Computed values

[r2SCAN+rVV10] (101) surface of α-cristobalite SiO₂ with 4.9 Q³ silanols/nm², band of the bend of OH bonded to Si (mixed with the Si-O stretch of OH bonded to Si; motion of the slab's own bonds; the lower in wavenumber of 2 such; one mode per cell) at the reacting site before the step O-SiMe3* + AlMe3 → O-AlMe2* + SiMe4 (earlier: SiMe3(NMe2) binds at O-H and loses NMe2 as HNMe2), 1.6 nm² surface cell (remark: such values missed their lab check in r2SCAN+rVV10): harmonic wavenumber = 885 cm-1